Computed values

At the r2SCAN with a full core hole level, a random O atom in amorphous In-Ga-Zn oxide (In:Ga:Zn = 4:1:1) (defect-free) (remark: such values missed their lab check; a learned potential made the glass) shows an onset of the O K-edge absorption (where the cross-section reaches 0.25 Mb, with 1 eV broadening, calibrated to ZnO's measured peak, mean over 32 sites) of 531.84 eV, an onset of the O K-edge absorption (where the cross-section reaches 0.25 Mb, with 1 eV broadening, calibrated to ZnO's measured peak, lowest of 32 sites) of 531.05 eV, an onset of the O K-edge absorption (where the cross-section reaches 0.25 Mb, with 1 eV broadening, calibrated to ZnO's measured peak, highest of 32 sites) of 532.75 eV, a scatter (1σ) of the onset of the O K-edge absorption (over 32 sites) of 0.44 eV, an onset of the O K-edge absorption (where the cross-section reaches 0.25 Mb, with 1 eV broadening, calibrated to ZnO's measured peak, mean over the 7 sites where it's bonded to 2 In and 1 Ga) of 531.92 eV and an onset of the O K-edge absorption (where the cross-section reaches 0.25 Mb, with 1 eV broadening, calibrated to ZnO's measured peak, mean over the 3 sites where it's bonded to 2 In, 1 Ga and 1 Zn) of 531.92 eV. According to HSE06 on r2SCAN geometries, a Zn atom (bonded to 4 O; 2.40 Å from the defect) at interstitial H (charge +1; as a hydroxyl; nearest metals Zn at 2.4 Å, Zn at 2.4 Å, Zn at 2.5 Å, Ga at 2.6 Å and Ga at 2.7 Å) in amorphous Ga-Zn oxide (Ga:Zn = 1:1) (remark: such values missed their lab check; a learned potential made the glass; includes a lasting rearrangement of the glass) has a quadrupole coupling C_Q of ⁶⁷Zn of -15.6 MHz. At the HSE06 on r2SCAN geometries level, an In atom (bonded to 6 O; 2.87 Å from the defect) at interstitial H (charge +1; as a hydroxyl; nearest metals Zn at 2.3 Å, Ga at 2.5 Å, In at 2.6 Å, Zn at 2.8 Å and In at 2.9 Å) in amorphous InGaZnO4 of low density (5.53 g/cm³) (remark: such values missed their lab check, which had only other elements; a learned potential made the glass) shows a quadrupole coupling C_Q of ¹¹⁵In of 235 MHz. At the ωB97M-V//ωB97X-D3(BJ) level, gaseous EtC≡CEt (name: 3-hexyne) shows a change in the cation's energy on relaxing from the neutral's geometry of -0.17 eV. At the a collision-limit estimate on PBE0-D3(BJ) with Lindemann falloff level, the gas-phase reaction Ni(iPr-dad)2 → Ni(iPr-dad) + iPr-dad (iPr-dad: 1,4-diisopropyl-1,4-diazabutadiene) (remark: not checked against measurements; a ground state's spin is unsure; the products need a change of spin) shows a log10 of an upper bound on the rate constant in s⁻¹ (300 °C, in 100 Pa of N2) of -1.5. According to DFT (r2SCAN), the point defect Ca_Si in 4H-silicon carbide (at the k site of Si, total magnetic moment 1 μ_B for q = +1 and 2 μ_B for q = 0) (remark: the spin is unsure; may be a broken-symmetry spin state) has a mass-weighted displacement ΔQ between the charge states (+1/0) of 0.71 amu^½ Å and a largest displacement of an atom between the charge states (+1/0) of 0.07 Å. At the DFT (PBEsol) level, wurtzite ZnO co-doped with Li (4.17% of cation sites) and B (4.17% of cation sites) (no applied stress, one SQS realization with cell contents Zn44Li2B2O48, uniformly poled (one domain)) (remark: the same calculation in r2SCAN+rVV10 missed its lab check) shows a piezoelectric constant d33 of 10.9 pm/V, a piezoelectric constant d31 of -5.5 pm/V, a piezoelectric constant d15 of -12.7 pm/V and a piezoelectric constant d33,f of a clamped film (along c) of 5.57 pm/V. At the one-shot HSE06 on r2SCAN+rVV10 orbitals and geometries level, a freestanding (010)-oriented HfO2 thin film 6 cation layers thick, cut from the ferroelectric orthorhombic Pca2_1 phase (polar c axis, coverage of 2 NH3 per 26 Å² on each face) (remark: not checked against measurements; sensitive to the arrangement of H) shows a change in ionisation energy from the bare film (from the bulk band edge, mean of both faces) of -2.56 eV. At the DFT (r2SCAN) level, the point defect La_Ca in CaF2 (calcium fluoride) (Fm-3m) (remark: the spin is unsure) shows a unpaired electrons (charge +1) of 0.0 and a unpaired electrons (charge 0) of 1. According to DFT (r2SCAN), a Zn atom (neighbours O at 1.91, 1.97, 2.05 and 2.12 Å; nearest metal In at 3.04 Å; 2.04 Å from the defect) at an O vacancy (charge +1; the missing O was bonded to 2 Ga and 1 Zn; nearest metals Ga at 1.7 Å, Zn at 2.0 Å, Ga at 2.6 Å, Zn at 3.4 Å and Ga at 3.5 Å) in amorphous In-Ga-Zn oxide (In:Ga:Zn = 1:2:1) (remark: not checked against measurements; a learned potential made the glass; the isotropic part lacks core polarization; this form is never the stable one in HSE06) has an isotropic ⁶⁷Zn hyperfine coupling of 7.5 MHz, a principal ⁶⁷Zn hyperfine value (smallest in size) of 3.4 MHz, a principal ⁶⁷Zn hyperfine value (middle in size) of 7.2 MHz and a principal ⁶⁷Zn hyperfine value (largest in size) of 11.9 MHz. According to rev-vdW-DF2//r2SCAN+rVV10, the etch step (*Si)2GeF2 → the surface without it + GeF2(g) (GeF2 leaving; once the site has reacted with 1 F2) on Si0.5Ge0.5(100)-(2×1) with one F per dimer atom (starting geometry around one Ge atom: Ge-F bonds of 1.72 and 1.77 Å, Ge-Si bonds of 2.39 and 2.40 Å, in a cell of 1.22 nm²) (remark: r2SCAN+rVV10 missed its lab check on desorption; one random arrangement of the alloy) has a reaction energy (to the separated products) of 1.79 eV and a desorption energy of the gaseous product of 0.78 eV. At the DFT (LDA) level, an AbA-BcB-stacked parallel H-MoTe2 bilayer (+2% in-plane biaxial strain, sites labeled bottom to top, uppercase for anions and lowercase for cations) (remark: not checked against measurements) shows a valence band maximum relative to the vacuum above of -4.912 eV and a conduction band minimum relative to the vacuum above of -4.231 eV.